Formula  Case  Functional  Remark  C_Q (e²qQ/h) of ⁷¹Ga [MHz]
amorphous oxide of In and Ga in the atomic ratio 1:2  Ga atom (bonded to 4 O; 3.63 Å from the defect) at an O vacancy with one H 3.4 Å away (charge +1; as H on metal; the missing O was bonded to 1 In and 3 Ga; the metals nearest to the vacant site are Ga at 1.8 Å, Ga at 2.0 Å, Ga at 2.2 Å, In at 2.7 Å and Ga at 3.3 Å)  LAK on r2SCAN geometries  such values missed their lab check; a learned potential made the glass  -20.6